DFT results

DFT-HSE06 gives a neutral Ag-on-Te antisite (next to 5 Ag and 1 Bi) in Ag3BiTe4 (C2/m) (24-atom cell) a density of states within about 0.4 eV of the Fermi level of 0.345 states/eV per atom. BEEF-vdW predicts that a substitutional Nb impurity at the Ta site in rhombohedral AlRu4TaTi2 (R3m, #160) (1 in 4) has a density of states within about 0.4 eV of the Fermi level of 0.198 states/eV per atom. DFT (LDA) gives a neutral Al-on-Mg antisite in Mg3Y3CuZnAl (P-6) (27-atom cell) a density of states within about 0.4 eV of the Fermi level of 0.674 states/eV per atom. HLE17 gives a substitutional Cl impurity at the P site (8-fold site) in α-P2W (12.5% Cl) a density of states within about 0.4 eV of the Fermi level of 0.370 states/eV per atom. DFT-PBEsol gives a neutral vacant Al site in cubic AgAlBaH6 (F-43m, #216) (36-atom cell) a density of states within about 0.4 eV of the Fermi level of 0.144 states/eV per atom. DFT (LDA) gives a neutral vacant Ni site (site 7 of 7) in triclinic Cr2Ni13 (P-1, #2) (30-atom cell) a density of states within about 0.4 eV of the Fermi level of 1.625 states/eV per atom, a net spin moment of the cell of 0.001 μB and a largest spin moment on one atom of 0.000 μB. DFT-r2SCAN gives Ir substituting for Ge in A15 Nb3Ge (Pm-3n) (25% Ir) a density of states within about 0.4 eV of the Fermi level of 0.881 states/eV per atom. DFT-r2SCAN predicts that monoclinic IrPt3Si4 (Pm, #6) has a density of states within about 0.4 eV of the Fermi level of 0.213 states/eV per atom. DFT-HSE06 predicts that a substitutional I impurity at the Te site (site 2 of 4) in trigonal Mo3NbSe4Te4 (P3m1, #156) (25% I) (remark: doubtful: the average over energy may be far from the value at the Fermi level itself, and can even change the other way) has a density of states within about 0.4 eV of the Fermi level of 0.106 states/eV per atom. r2SCAN+SOC predicts that a neutral C interstitial in RuPt4Pd3 (I4/mmm) (32-atom cell) has a density of states within about 0.4 eV of the Fermi level of 1.232 states/eV per atom. MS2 predicts that tetragonal MoP2Ti2 (P4/mbm, #127) has a density of states within about 0.4 eV of the Fermi level of 0.564 states/eV per atom. mBEEF predicts that a neutral Pt vacancy in BaMg2PtSi (I4mm) (25-atom cell) (remark: doubtful: the average over energy may be far from the value at the Fermi level itself, and can even change the other way) has a density of states within about 0.4 eV of the Fermi level of 0.394 states/eV per atom. DFT-HSE06 predicts that YRuIrSi2 (I-4m2) has a density of states within about 0.4 eV of the Fermi level of 0.262 states/eV per atom, a shear modulus (Hill average) of 113.4 GPa, a Young's modulus (Hill average) of 280.7 GPa, an elastic constant C11 of 339.9 GPa, an elastic constant C12 of 127.7 GPa and an elastic constant C13 of 97.41 GPa. r2SCAN+SOC gives a substitutional Al impurity at the Si site in hexagonal Si3Y5 (P63/mcm, #193) (1 in 12) a density of states within about 0.4 eV of the Fermi level of 0.579 states/eV per atom. DFT-r2SCAN gives monoclinic Ag2AlBa2GaMg2 (Pm, #6) a density of states within about 0.4 eV of the Fermi level of 0.580 states/eV per atom and an energy of mixing from BaMgAgGa and BaMgAgAl in the R3m structure of -0.108 meV/atom. optB88-vdW predicts that a neutral Cs vacancy in Cs2NaVI6 (P-3m1) (30-atom cell) has a density of states within about 0.4 eV of the Fermi level of 0.496 states/eV per atom, a spin polarisation near the Fermi level of 83.31 %, a net spin moment of the cell of 5.009 μB and a largest spin moment on one atom of 1.710 μB.